DFT results

| Compound | Case | Method | Remark | Result |
|---|---|---|---|---|
| amorphous Al2O3 with 7.2 OH per nm² | reaction [C6H6N]* + Ru(tmm)(CO)3 → [C6H6N]Ru(tmm)(CO)2* + CO (Ru(tmm)(CO)3 = tricarbonyl(trimethylenemethane)ruthenium) at a full inhibitor layer of aniline (bound by aniline + OH* → C6H6N* + H2O; 4.5 per nm²), less one molecule per cell,, 1.11 nm² cell | ωB97M-V//r2SCAN+rVV10 | not checked against measurements; one patch of a glass that a learned potential made; the slab has a lower form | reaction energy to the adsorbed products, relative to the separated reactants 0.51 eV; overall reaction energy, separated reactants to separated products 0.67 eV |
| HOB(OH)B(O)OH⁻ formation by electron attachment to gas-phase B2(OH)4 with loss of a neutral hydrogen atom | parent molecule: tetrahydroxydiboron | r2SCAN-D4//ωB97X-D3(BJ) | not checked against measurements | thermochemical reaction threshold ΔE(0 K) 1.54 eV |
| NiSi(010) (clean surface, Pnma indexing, b = shortest axis) | C atom (bonded to 3 H and C) of intact adsorbed EtSH, coverage 0.89 per nm² | r2SCAN on r2SCAN+rVV10 geometries | the thin slab distorts; the surface is metastable, as it has a lower form; at best metastable, as a reacted form is lower; the hole is probably overscreened in this small cell | Q_Bader of C (final state, incl. core-hole charge) -1.11 e; ΔN_Bader of the adsorbate (core-hole state minus ground state, overestimates charge transfer) 0.35 |
| a-In-Ga-O (cation ratio In:Ga = 2:1) | In atom (bonded to 6 O at 2.10 to 2.47 Å), defect-free, quenched sample 1 | r2SCAN with semicore states | such values missed their lab check, which had only other elements; a learned potential made the glass | QCC C_Q for In-115 226 MHz |
| gaseous RhHCl | name: chlorohydridorhodium | ωB97M-V//ωB97X-D3(BJ) | - | E(cation//rearranged cation) − E(cation//neutral) -1.59 eV; E(anion//anion) − E(anion//neutral) -0.57 eV |
| InGaZnO4 (amorphous) | O atom (neighbours Ga at 1.87 Å (which has 4 O), Ga at 1.92 Å (3 O), In at 2.32 Å (6 O); 2.63 Å from the defect) at interstitial H (charge -1; as H on metal; nearest metals Ga at 1.6 Å, Zn at 2.0 Å, Ga at 2.8 Å, In at 3.0 Å and Ga at 3.3 Å) | r2SCAN ΔSCF | not checked against measurements; a learned potential made the glass; usually not the lowest form at this charge; includes a lasting rearrangement of the glass; without the cell's charged background, about 0.2 eV higher per unit of positive charge | core-electron binding energy shift ΔCEBE of O 1s from the O mean in the defect-free film 0.68 eV |
| CO_ads → C_ads + O_ads on Ru(0001) (O precoverage 11.8 nm⁻²) | 1.02 nm² cell | harmonic transition-state theory on optB88-vdW//rev-vdW-DF2 | the same calculation in rev-vdW-DF2 missed its lab check on clean surfaces' barriers | log10 k_fwd (s⁻¹) at 200 °C -30.4; log10 k_fwd (s⁻¹) at 300 °C -23.1; log10 k_fwd (s⁻¹) at 400 °C -17.9; 300 °C reverse rate constant per site at unit coverages, log10(k/s⁻¹) -1.5; log10 of the reactive sticking coefficient at 300 °C, neglecting site blocking by the layer -25.3 |
| clean β-Si3N4(0001) surface | surface Si atom (bonded to 3 N, and to C of the adsorbate; 0.3 Å below the adsorbate-free surface's top heavy atom; one of 2 alike) beside intact adsorbed pyridine, coverage 0.67 per nm² | PBEsol ΔSCF on r2SCAN+rVV10 geometries | its lab check passed, but had no case like this; the surface is metastable, as it has a lower form | binding energy Eb of the silicon 2p3/2 level with respect to the vacuum level of the surface without adsorbates (calibrated to one measured line) 106.78 eV; XPS chemical shift of Si 2p3/2 from the substrate component 0.06 eV |